Computed values

MACE-MPA-0+D3(BJ) (machine-learned potential) gives cuprite cuprous oxide (+1.5% strain applied along the [111] axis) an energy difference ΔE with respect to the unstrained lattice of 0.073 meV atom⁻¹ and a tension-positive uniaxial stress of 0.108 GPa.